| crystal | system | functional | remark | Gibbs energy rise at 25 °C (between the two points that set ωB97M-V's barrier) [kJ/mol] |
|---|---|---|---|---|
| aqueous cleavage of the Si-N bond of Si(OH)3-NH2 (a cluster model of silicon nitride) by NH2OH (by its O) | 3 extra explicit H2O, [etchant] = 1 M, associative pathway | B3LYP-D4/C-PCM | this method missed its lab check; ωB97M-V's Si-N barriers are far below those from measured etch rates | 48.6 |